MgGa5Al (P4/mmm) by r2SCAN -> plasma frequency 8.54 eV, rms Fermi velocity 12.3 ×10⁵ m/s, resistivity times mean free path 8.66 ×10⁻¹⁶ Ω m², lowest plasma frequency 8.29 eV, highest plasma frequency 8.66 eV, resistivity times mean free path along best axis 8.41 ×10⁻¹⁶ Ω m²
MgAl5S8 (F-43m) by r2SCAN -> plasma frequency 3.11 eV, rms Fermi velocity 6.34 ×10⁵ m/s, resistivity times mean free path 32.8 ×10⁻¹⁶ Ω m²